DFT results

## L12 Al3Lu
LAK results
remark: not checked against measurements
ballistic conductance per unit area across the (001) plane: 0.573 ×10¹⁵ S/m²
ballistic conductance per unit area across the (110) plane: 0.566 ×10¹⁵ S/m²
ballistic conductance per unit area across the (111) plane: 0.541 ×10¹⁵ S/m²
orientation-averaged ballistic conductance per unit area: 0.563 ×10¹⁵ S/m²